compound, symmetry, case, theory, remark, result
AgF6Pt, #2, -, DFT-r2SCAN, -, Pt–F nearest-neighbor distance 1.91 Å; Ag–F nearest-neighbor distance 2.12 Å
SiAs2Te4, R-3m, -, DFT-HSE06, -, computed monolayer bandgap Eg 0.40 eV
CdCu2GeS3Se, #8, "S vacancy, site 2a at 0.89 0 0.75, in the growth that favours it most", r²SCAN with HSE06 band edges, further charges may be stable, defect formation enthalpy with the Fermi energy at midgap 1.32 eV
K2Cu(CO3)2, Fdd2, "(010) surface, ending in O over O, half a plane of C and KO, from the bulk band edges", DFT-r2SCAN, -, electron affinity χ 4.45 eV